Computed values

SnPtS2Se2 in Pm, #6, two-dimensional (2D) nanosheet, N = 2 layers
functional: rev-vdW-DF2
calculated energy band gap: 0.7 eV

ZrTi5N6 in P-3m1, #164, neutral missing Ti atom (VTi) (site 1 of 3), 48-site supercell
functional: LDA
D(E) averaged from about 0.4 eV below to about 0.4 eV above E_F: 0.367 states/eV per atom

rutile-type zirconia, Y-on-Zr substitution (YZr), site fraction 1/8
functional: PBE
calculated largest energy gap near the Fermi level: 3.808 eV
calculated energy of the lowest unoccupied state relative to the highest occupied state: 0.000 eV
expt.: undoped ZrO2 (phase not stated): band gap 5.8 eV

ordered SrSe0.5S0.5 in P4/mmm, #123
functional: HSE03
remark: doubtful: it includes the strain energy of another functional's geometry
alloy formation enthalpy from the Fm-3m parent compounds SrSe and SrS: 14.49 meV atom⁻¹

Mn3Ir, film, in (0001) orientation,, around 8 angstroms thick, outermost manganese swapped out for aluminum
functional: LDA
electron work function: 4.8 eV

SrGa2Al2 in C2/m, #12, (0 1 0) slab, 6.6 Å thick
functional: PET-OMat-S (machine-learned potential)
surface energy per unit area: 0.7 J/m²

AlSnN2H in P-6m2, #187, neutral Al on the Sn site (AlSn), 30-site supercell
functional: HSE06
calculated largest energy gap near the Fermi level: 0.674 eV
calculated energy of the lowest unoccupied state relative to the highest occupied state: 0.000 eV
maximum atom-resolved spin moment: 0.119 μ_B

Ti7NbN8 in C2/m, #12, neutral missing N atom (VN) (site 4 of 4), 32-site supercell
functional: PBEsol
D(E) averaged from about 0.4 eV below to about 0.4 eV above E_F: 0.419 states/eV per atom

RuIrCo3 in I4mm, (110) surface, 5.5 Å film
functional: MACE-MPA-0 (machine-learned potential)
surface energy per unit area: 2.6 J/m²

iron, film, in (001) orientation,, approximately 8 Å thick
functional: PBE
remark: doubtful: the cells may be in different spin or electronic states, so their differences needn't come from the stated change
electron work function: 4.9 eV

PbSnO2 in P4mm, sheet, 2 layers
functional: LDA
remark: doubtful
CBM depth below vacuum: 2.1 eV

wolframite-type ScTaO4 in P2/c, (001) surface, 10.2 Å film
functional: PBE
IP: 6.5 eV

PdPt3S3Te in Pm, Fe substituting for Pt (next to 2 S and 2 Te), 16.7% Fe
functional: PBEsol
remark: doubtful: the moment doesn't fit the electron count, so bands are partly filled on this k-mesh
total spin moment per cell: 3.719 μ_B
maximum atom-resolved spin moment: 2.740 μ_B

SnGe2C3 in Imm2, #44, (0 1 0) slab, d_slab = 5.0 Å, hydrogen termination
functional: PBEsol
IP: 4.4 eV

monoclinic GaAlO3 in C2/m, (100) surface, 11.8 Å film
functional: PBEsol
surface energy per unit area: 0.6 J/m²

Al4N3P in P3m1, (11-20) surface, 4.9 Å film
functional: LDA
surface energy per unit area: 1.6 J/m²

Ga2PSb in P3m1, Pb substituting for Ga (next to 3 P and 1 Sb), 1 in 18
functional: PBEsol
ΔE_sub: 1.2 eV

Cd4TeSe3 in P-43m
functional: vdW-DF-cx
alloy formation enthalpy from the F-43m parent compounds CdTe and CdSe: 11.12 meV atom⁻¹

zinc-blende Si0.5Ge0.5, (1 1 0) slab, d_slab = 7.9 Å, hydrogen termination
functional: HSEsol
calculated smallest direct gap: 1.848 eV

4H-silicon carbide, B-on-Si substitution (BSi) (site 1 of 2), site fraction 1/16
functional: r²SCAN
unit cell dimension a: 3.054 Å
lattice parameter c: 10.03 Å
⟨d⟩ from the doped site to its 4 NNs: 1.770 Å
change in average atomic volume: -1.912 %

HfSSe in P3m1, #156, two-dimensional (2D) nanosheet, N = 5 layers
functional: PBE+D3(BJ)
cleaving energy: 0.4 J/m²

tungsten diselenide, two-dimensional (2D) nanosheet
functional: PBEsol
CBM depth below vacuum: 3.5 eV

ordered K0.4Na0.6Cl in I4/mmm, #139, (1 0 0) slab, 6.3 Å thick
functional: r²SCAN0+D4
calculated energy band gap: 6.5 eV

YInN2 in I4_1/amd, #141, (0 0 1) slab, 4.6 Å thick
functional: LDA
remark: doubtful: it includes the strain energy of another functional's geometry
surface energy per unit area: 1.2 J/m²

zinc-blende HfC in F-43m, neutral Hf vacancy, 32-atom cell, Hf-rich
functional: PBE
remark: doubtful: it includes the strain energy of another functional's geometry
E_form: 8.2 eV

Al2AsSb in R3m, neutral Al vacancy (next to 3 As and 1 Sb), under +1.5% of biaxial strain in the (0001) plane ({111} on the underlying cubic axes), 52-atom cell
functional: LDA
average outward relaxation of the first-neighbor shell around the defect: -0.188 Å
maximum atomic displacement in the host lattice: 0.727 Å

vacancy-ordered double perovskite cesium hexachlorostannate, (1 1 1) slab, 6.0 Å thick
functional: r²SCAN
average nearest-neighbor distance: 2.711 Å
separation of the film's two opposite outermost atomic planes: 2.820 Å
shortest interatomic distance: 2.457 Å

InAlZnO4 in R3m
functional: HSE06@PBE
calculated energy band gap: 3.7 eV

AuSn2 in Fm-3m, #225, neutral Sn self-interstitial (Sn_{i}), 24-site supercell
functional: PBEsol
maximum atomic displacement in the host lattice: 0.119 Å

ordered NbSe0.75S1.25, two-dimensional (2D) nanosheet
functional: rSCAN
electron work function: 6.0 eV

Al10As2Sb5P3 in Pm, #6
functional: PBEsol
heat of formation: -0.3 eV per atom

MgLuLi2 in Fm-3m, #225, (1 1 0) slab, 5.0 Å thick
functional: PBE
average nearest-neighbor distance: 3.126 Å
separation of the film's two opposite outermost atomic planes: 4.107 Å
shortest interatomic distance: 3.124 Å